Cs2Bi2O5 (Imma), (100) surface by r2SCAN => surface energy 0.2 J/m2